First-principles data

| crystal | space group | system | theory | remark | result |
|---|---|---|---|---|---|
| Al₅Mn₂V | #139 | - | DFT (PBEsol) | without LO-TO splitting | highest-frequency Γ mode without LO–TO splitting 386 cm^-1 |
| BiAuCa | #36 | lead substitutional on gold (PbAu), sublattice concentration 1/8 | DFT (r2SCAN) | - | a 4.836 Å; unit-cell parameter b 8.400 Å; lattice constant c 8.106 Å; average distance from the dopant site to its 7 nearest neighbors 3.252 Å; lattice volume change on a per-atom basis 4.748 % |
| MoNb₅ | #123 | (110)-oriented surface, 9.2-Å-thick slab | HISS | - | work function φ 4.7 eV |
| Co4PtNi4 | I4/mmm | - | DFT (PBEsol) | without LO-TO splitting | highest-frequency Γ mode without LO–TO splitting 298 cm^-1 |
| Zn₄La₃Mg | #166 | - | DFT (PBEsol) | - | lowest optical-branch frequency at the BZ center (negative for an imaginary mode) 56.28 cm^-1 |
| BeCsCl₃ | #12 | (110)-oriented surface, 14.0-Å-thick slab | DFT (PBEsol) | - | electron affinity (EA) 1.1 eV |
| BiMg₁₅ | #187 | - | mBEEF | - | DOS within ~0.4 eV of EF 0.402 states/eV per atom |
| ordered LaAs₀.₅Sb₀.₅ | #194 | (112̄0)-oriented surface, 8.8-Å-thick slab | DFT (r2SCAN) | - | mean nearest-neighbour distance 3.005 Å; film thickness measured between the outermost atomic centers 6.687 Å; minimum interatomic distance 2.939 Å |